ordered Ge2.5Si0.5N4 (I-4) by DFT-PBEsol => formation energy -0.31 eV per atom
Na5AgF6 (P2/m) by DFT (LDA) (remark: doubtful: it includes the strain energy of another functional's geometry) => formation energy -2.54 eV per atom
W2MoTe6 (P3m1) by rVV10 => formation energy -0.04 eV per atom
NiSn4 (Ccce) by DFT-PBEsol => formation energy -0.17 eV per atom
Er2EuRu2Ga3 (Cmcm) by PBE+U => formation energy -0.49 eV per atom
TiReS4 (P-6m2) by DFT (LDA) (remark: doubtful: it includes the strain energy of another functional's geometry) => formation energy -0.92 eV per atom
NaCuHfN2 (P-4m2) by PET-MAD-S 1.6 (machine-learned potential) => formation energy -0.70 eV per atom
HfZrTi2O8 (Pm) by DFT-PBE => formation energy -3.20 eV per atom
TaReSe4 (P-6m2) by PBE+D3(BJ) => formation energy -0.48 eV per atom
ZnCu2P2 (I4/mmm) by MACE-MPA-0 (machine-learned potential) => formation energy 0.09 eV per atom
SrAl2ZrO6 (R32) by DFT-PBE (remark: doubtful: it includes the strain energy of another functional's geometry) => formation energy -3.06 eV per atom
SnPb2SiO8 (Cmm2) by DFT-PBE (remark: doubtful: it includes the strain energy of another functional's geometry) => formation energy -1.22 eV per atom
ordered LiCl0.75Br0.25 (P4/mmm) by PET-MAD-S 1.6 (machine-learned potential) => formation energy -1.71 eV per atom
cotunnite-type CaH2 (Pnma) by DFT (r2SCAN) => formation energy -0.67 eV per atom; vs experiment: formation enthalpy = -189 kJ/mol (298.15 K)
SrZrO3 (Imma) by DFT-PBE => formation energy -3.30 eV per atom; vs experiment: SrZrO3 (Pnma): formation enthalpy = -1767.3 kJ/mol (298 K)
CaAlSiH (P3m1) by optB88-vdW => formation energy -0.49 eV per atom
Ni5Au7AgSb3 (Amm2) by MACE-MPA-0 (machine-learned potential) => formation energy 0.08 eV per atom
1T-NiTe2 (P-3m1) by optB88-vdW => formation energy -0.06 eV per atom; vs experiment: formation enthalpy = -21 kcal/mol, or -0.304 eV/atom (298 K)
In4TeSe2S (P3m1) by r²SCAN+D3(BJ) => formation energy -0.61 eV per atom
tetragonal SrCuO2 by DFT-PBE => formation energy -1.71 eV per atom
CuCd2Zn5O8 (P3m1) by DFT-PBEsol => formation energy -1.18 eV per atom
ZrV4N5 (R-3m) by AM05 (remark: doubtful: it includes the strain energy of another functional's geometry) => formation energy -1.42 eV per atom
Mg3CdZn2O6 (P3m1) by DFT-PBEsol => formation energy -1.99 eV per atom
ZrAlFe4 (Pmma), spins ferromagnetic by DFT-PBEsol => formation energy -0.28 eV per atom